Simulation summary

We ran r²SCAN on Fe2NbGa [P4/mmm] and found that its ε2 at 0.5 eV excluding the intraband (Drude) term is 38, its ε2 at 0.75 eV excluding the intraband (Drude) term is 37, its ε2 at 1 eV excluding the intraband (Drude) term is 40, its ε2 at 1.25 eV excluding the intraband (Drude) term is 30, its ε2 at 1.5 eV excluding the intraband (Drude) term is 37 and its ε2 at 2 eV excluding the intraband (Drude) term is 31.

When Y2Os2Ge2B [C2/m, no. 12] is calculated with r²SCAN, the ε2 at 0.5 eV excluding the intraband (Drude) term is 21, the ε2 at 0.75 eV excluding the intraband (Drude) term is 23, the ε2 at 1 eV excluding the intraband (Drude) term is 15, the ε2 at 1.25 eV excluding the intraband (Drude) term is 14, the ε2 at 1.5 eV excluding the intraband (Drude) term is 15 and the ε2 at 2 eV excluding the intraband (Drude) term is 12.

We ran r²SCAN on LaSc [P4/mmm, no. 123] and found that its ε2 at 0.5 eV excluding the intraband (Drude) term is 48, its ε2 at 0.75 eV excluding the intraband (Drude) term is 44, its ε2 at 1 eV excluding the intraband (Drude) term is 39, its ε2 at 1.25 eV excluding the intraband (Drude) term is 33, its ε2 at 1.5 eV excluding the intraband (Drude) term is 25 and its ε2 at 2 eV excluding the intraband (Drude) term is 19.

We ran r²SCAN on Sr2Zn4In3Ga [P-4m2] and found that its ε2 at 0.5 eV excluding the intraband (Drude) term is 37, its ε2 at 0.75 eV excluding the intraband (Drude) term is 27, its ε2 at 1 eV excluding the intraband (Drude) term is 20, its ε2 at 1.25 eV excluding the intraband (Drude) term is 20, its ε2 at 1.5 eV excluding the intraband (Drude) term is 25 and its ε2 at 2 eV excluding the intraband (Drude) term is 16.

We ran r²SCAN on IrCuIn2 [Amm2, no. 38] and found that its ε2 at 0.5 eV excluding the intraband (Drude) term is 27, its ε2 at 0.75 eV excluding the intraband (Drude) term is 31, its ε2 at 1 eV excluding the intraband (Drude) term is 33, its ε2 at 1.25 eV excluding the intraband (Drude) term is 27, its ε2 at 1.5 eV excluding the intraband (Drude) term is 24 and its ε2 at 2 eV excluding the intraband (Drude) term is 17.

When SrAuGe3 [I4mm] is calculated with r²SCAN, the ε2 at 3 eV excluding the intraband (Drude) term is 19 and the ε2 at 5 eV excluding the intraband (Drude) term is 7.3.

We ran r²SCAN on Ba4Ag3Au [Pmm2, no. 25] and found that its ε2 at 3 eV excluding the intraband (Drude) term is 4.5 and its ε2 at 5 eV excluding the intraband (Drude) term is 3.5.

When YTi4Ru5 [P4/mmm, no. 123] is calculated with r²SCAN, the ε2 at 3 eV excluding the intraband (Drude) term is 25 and the ε2 at 5 eV excluding the intraband (Drude) term is 13.

When Sc6SbAs2S3 [C2/m, no. 12] is calculated with r²SCAN, the ε2 at 0.5 eV excluding the intraband (Drude) term is 31, the ε2 at 0.75 eV excluding the intraband (Drude) term is 8.7, the ε2 at 1 eV excluding the intraband (Drude) term is 5.1, the ε2 at 1.25 eV excluding the intraband (Drude) term is 5.1, the ε2 at 1.5 eV excluding the intraband (Drude) term is 5.7 and the ε2 at 2 eV excluding the intraband (Drude) term is 7.3.

We ran r²SCAN on Hf2Ni6Ge [P-3m1] and found that its ε2 at 3 eV excluding the intraband (Drude) term is 13 and its ε2 at 5 eV excluding the intraband (Drude) term is 8.3.

We ran r²SCAN on MgIr3Ga2 [P4/mmm] and found that its ε2 at 3 eV excluding the intraband (Drude) term is 12 and its ε2 at 5 eV excluding the intraband (Drude) term is 6.7.

We ran r²SCAN on YSc2Rh9 [R-3m, no. 166] and found that its ε2 at 3 eV excluding the intraband (Drude) term is 17 and its ε2 at 5 eV excluding the intraband (Drude) term is 8.3.

We ran r²SCAN on BaMgIn2Ga2 [P-3m1, no. 164] and found that its ε2 at 0.5 eV excluding the intraband (Drude) term is 45, its ε2 at 0.75 eV excluding the intraband (Drude) term is 35, its ε2 at 1 eV excluding the intraband (Drude) term is 34, its ε2 at 1.25 eV excluding the intraband (Drude) term is 29, its ε2 at 1.5 eV excluding the intraband (Drude) term is 28 and its ε2 at 2 eV excluding the intraband (Drude) term is 22.

When ScIr3 [I4/mmm] is calculated with r²SCAN, the ε2 at 3 eV excluding the intraband (Drude) term is 18 and the ε2 at 5 eV excluding the intraband (Drude) term is 11.

We ran r²SCAN on GdRh4Cd [F-43m, no. 216] and found that its ε2 at 3 eV excluding the intraband (Drude) term is 12 and its ε2 at 5 eV excluding the intraband (Drude) term is 7.9.

When MnCuGaAl [Pmmm, no. 47] is calculated with r²SCAN, the ε2 at 3 eV excluding the intraband (Drude) term is 12 and the ε2 at 5 eV excluding the intraband (Drude) term is 12.

When La2NiRu [Amm2, no. 38] is calculated with r²SCAN, the ε2 at 3 eV excluding the intraband (Drude) term is 18 and the ε2 at 5 eV excluding the intraband (Drude) term is 6.7.

When Sr5Rh14B10 [Fmmm] is calculated with r²SCAN, the ε2 at 0.5 eV excluding the intraband (Drude) term is 59, the ε2 at 0.75 eV excluding the intraband (Drude) term is 39, the ε2 at 1 eV excluding the intraband (Drude) term is 30, the ε2 at 1.25 eV excluding the intraband (Drude) term is 25, the ε2 at 1.5 eV excluding the intraband (Drude) term is 20 and the ε2 at 2 eV excluding the intraband (Drude) term is 17.

We ran r²SCAN on HfFePdAl [F-43m] and found that its ε2 at 3 eV excluding the intraband (Drude) term is 12 and its ε2 at 5 eV excluding the intraband (Drude) term is 11.

We ran r²SCAN on VB3 [R-3m, no. 166] and found that its ε2 at 3 eV excluding the intraband (Drude) term is 12 and its ε2 at 5 eV excluding the intraband (Drude) term is 9.2.

When Sc3Ni4Ga2 [C2/m, no. 12] is calculated with r²SCAN, the ε2 at 0.5 eV excluding the intraband (Drude) term is 93, the ε2 at 0.75 eV excluding the intraband (Drude) term is 52, the ε2 at 1 eV excluding the intraband (Drude) term is 26, the ε2 at 1.25 eV excluding the intraband (Drude) term is 19, the ε2 at 1.5 eV excluding the intraband (Drude) term is 17 and the ε2 at 2 eV excluding the intraband (Drude) term is 18.

We ran r²SCAN on Sr2Au3AlSn4 [P-4m2, no. 115] and found that its ε2 at 3 eV excluding the intraband (Drude) term is 16 and its ε2 at 5 eV excluding the intraband (Drude) term is 5.1.

When CaPtZn11 [C2/m, no. 12] is calculated with r²SCAN, the ε2 at 3 eV excluding the intraband (Drude) term is 12 and the ε2 at 5 eV excluding the intraband (Drude) term is 5.2.

When CuMg4O5 [I4/mmm, no. 139] is calculated with r²SCAN+U, the ε2 at 0.5 eV excluding the intraband (Drude) term is 0.00, the ε2 at 0.75 eV excluding the intraband (Drude) term is 0.18, the ε2 at 1 eV excluding the intraband (Drude) term is 0.88, the ε2 at 1.25 eV excluding the intraband (Drude) term is 0.93, the ε2 at 1.5 eV excluding the intraband (Drude) term is 1.0 and the ε2 at 2 eV excluding the intraband (Drude) term is 0.84.

When LaNiN3 [Cmmm, no. 65] is calculated with r²SCAN, the ε2 at 3 eV excluding the intraband (Drude) term is 5.7 and the ε2 at 5 eV excluding the intraband (Drude) term is 3.8.

We ran r²SCAN on Rh2InGa [P4/mmm, no. 123] and found that its ε2 at 3 eV excluding the intraband (Drude) term is 12 and its ε2 at 5 eV excluding the intraband (Drude) term is 5.8.

We ran r²SCAN on Sc2MgZn16 [R3m, no. 160] and found that its ε2 at 3 eV excluding the intraband (Drude) term is 24 and its ε2 at 5 eV excluding the intraband (Drude) term is 4.6.

When CaAu4Sn5 [Immm] is calculated with r²SCAN, the ε2 at 3 eV excluding the intraband (Drude) term is 12 and the ε2 at 5 eV excluding the intraband (Drude) term is 4.6.

When ScIr6Ga5 [Cmmm] is calculated with r²SCAN, the ε2 at 3 eV excluding the intraband (Drude) term is 15 and the ε2 at 5 eV excluding the intraband (Drude) term is 9.9.

We ran r²SCAN on SrCaCuAu [Amm2] and found that its ε2 at 3 eV excluding the intraband (Drude) term is 5.4 and its ε2 at 5 eV excluding the intraband (Drude) term is 3.3.

We ran r²SCAN on AcGa [Cmcm, no. 63] and found that its ε2 at 3 eV excluding the intraband (Drude) term is 13 and its ε2 at 5 eV excluding the intraband (Drude) term is 4.5.

We ran r²SCAN on ZrIn3 [I4/mmm, no. 139] and found that its ε2 at 3 eV excluding the intraband (Drude) term is 21 and its ε2 at 5 eV excluding the intraband (Drude) term is 9.7.